Calculated properties

Task: estimate the RPBE+D3 result for the B1 magnesium sulfide (001) surface (d_slab = 12.9 Å).
Answer: surface energy γ 0.67 J/m2

Q: What does GGA-PBEsol give for the molybdenum (110) surface (d_slab = 8.9 Å) (remark: doubtful: it includes the strain energy of another functional's geometry)?
A: The surface energy γ is 3.18 J/m2.
When Mo (bcc, Im-3m) is measured, the mean surface energy is 2.2 J/m².

Task: estimate the GGA-PBE result for the Ru2TiTa (110) surface (space group P4/mmm, no. 123) (d_slab = 6.6 Å).
Answer: surface energy γ 2.31 J/m2

Q: What does PET-OMAD-S (machine-learned potential) give for the rock-salt scandium monosulfide (001) surface (space group Fm-3m, no. 225) (d_slab = 12.9 Å)?
A: The surface energy γ is 0.60 J/m2.

Task: estimate the MACE-MPA-0 (machine-learned potential) result for the LaNaOSe (11-20) surface (space group R3m, no. 160) (d_slab = 12.0 Å).
Answer: surface energy γ 0.46 J/m2

Q: What does r²SCAN give for the ordered InP0.5As0.5 (11-20) surface (space group R3m, no. 160) (d_slab = 10.6 Å)?
A: The surface energy γ is 0.63 J/m2.

Task: estimate the vdW-DF-cx result for the (11-20) surface of BaGeF6 (space group R-3m) (11.2 Å film) (remark: doubtful: it includes the strain energy of another functional's geometry).
Answer: surface energy γ 0.38 J/m2

Q: What does GGA-PBE give for the ordered Sn0.5Ge0.5O2 (010) surface (space group P21/c, no. 14) (d_slab = 9.4 Å)?
A: The surface energy γ is 0.87 J/m2.

Task: estimate the GGA-PBEsol result for the Ga2InScO6 (10-10) surface (space group P-3m1, no. 164) (d_slab = 8.6 Å).
Answer: surface energy γ 1.03 J/m2

Q: What does PET-OMAD-S (machine-learned potential) give for the tin antimonide (100) surface (space group Pmna, no. 53) (d_slab = 6.0 Å)?
A: The surface energy γ is 0.28 J/m2.

Task: estimate the r²SCAN result for the beta-thorium tetrachloride (110) surface (d_slab = 17.9 Å).
Answer: surface energy γ 0.29 J/m2

Q: What does MACE-MPA-0 (machine-learned potential) give for the GaIn2PAs2 (11-20) surface (space group P3m1, no. 156) (d_slab = 4.2 Å)?
A: The surface energy γ is 0.45 J/m2.